Simulation summary

1. PbGe11 (P3m1): PET-OMAD-S (machine-learned potential) lowest zone-center optical phonon frequency (negative if imaginary) 23.68 cm⁻¹
2. ordered Sn0.5Ge0.5 (Pmma), applied [100]–[010] shear of +1.5%: PBE+D3(BJ) lowest zone-center optical phonon frequency (negative if imaginary) 44.65 cm⁻¹
3. ordered Y3Sc0.5Ga0.5N4 (C2/m): PET-OMat-S (machine-learned potential) lowest zone-center optical phonon frequency (negative if imaginary) -67.67 cm⁻¹
4. hcp Ru (P63/mmc): MACE-MPA-0 (machine-learned potential) lowest zone-center optical phonon frequency (negative if imaginary) 180.3 cm⁻¹
5. zinc-blende BP, uniaxial strain ε = -1% along [110]: GFN1-xTB (tight binding) lowest zone-center optical phonon frequency (negative if imaginary) 784.0 cm⁻¹
6. La3FeAl2O9 (P4/mmm): SevenNet-0 (machine-learned potential) lowest zone-center optical phonon frequency (negative if imaginary) 49.43 cm⁻¹
7. Fe3AlO6 (R3): rigid-ion Morse (force field) lowest zone-center optical phonon frequency (negative if imaginary) 218.2 cm⁻¹
8. wurtzite InN (P63mc): DFT (PBEsol) lowest zone-center optical phonon frequency (negative if imaginary) 83.59 cm⁻¹
9. GaAsP2S6 (R3): r²SCAN+rVV10 lowest zone-center optical phonon frequency (negative if imaginary) 37.04 cm⁻¹
10. hcp Tl: DFT (PBEsol) lowest zone-center optical phonon frequency (negative if imaginary) 33.47 cm⁻¹
11. ordered MgS0.5Se0.5 (P3m1): DFT (PBE) lowest zone-center optical phonon frequency (negative if imaginary) 73.30 cm⁻¹, average high-frequency dielectric constant 4.338
12. ZnGeN2 (R3m): AM05 lowest zone-center optical phonon frequency (negative if imaginary) 115.6 cm⁻¹
13. YPb2TaO6 (Amm2), uniaxial strain ε = +4.5% along [010]: PET-OMAD-S (machine-learned potential) lowest zone-center optical phonon frequency (negative if imaginary) 40.71 cm⁻¹
14. SnZnO2 (P2_1/m): MACE-MPA-0+D3(BJ) (machine-learned potential) lowest zone-center optical phonon frequency (negative if imaginary) 61.65 cm⁻¹
15. CoCu3Al3 (Imm2): MACE-MPA-0 (machine-learned potential) lowest zone-center optical phonon frequency (negative if imaginary) 87.14 cm⁻¹
16. Cu2PbZrS4 (Pm): PET-OMat-S (machine-learned potential) lowest zone-center optical phonon frequency (negative if imaginary) 36.31 cm⁻¹